DFT results

[GGA-PBEsol] Al₂In₃PN₃As in Pm (remark: doubtful: the cell and its end members may not have kept one structure): alloy formation enthalpy from the R3m parent compounds In₃Al₂N₄As and In₃Al₂P₄As = 87.73 meV atom⁻¹
[r²SCAN] Al₂In₃P₂N₂As in Pm: alloy formation enthalpy from the R3m parent compounds In₃Al₂N₄As and In₃Al₂P₄As = 103.5 meV atom⁻¹